C$_{7}$H$_{2}$BrF$_{4}$NO (space group P$\bar{1}$)
functional: r2SCAN+rVV10
unsigned quadrupole coupling constant (QCC) of N: 5.42 MHz
highest zero-field quadrupole resonance frequency of the N nuclei: 4.80 MHz
principal EFG component V$_{zz}$ at the Br site: 85.4 ×10²¹ V/m²
η$_{Q}$(Br): 0.15
unsigned quadrupole coupling constant (QCC) of Br: 637 MHz
highest zero-field quadrupole resonance frequency of the Br nuclei: 320 MHz

Ca$_{2}$PtZn intermetallic (space group P4/mmm)
functional: DFT (r2SCAN)
unsigned quadrupole coupling constant (QCC) of Zn: 4.64 MHz
highest zero-field quadrupole resonance frequency of the Zn nuclei: 1.39 MHz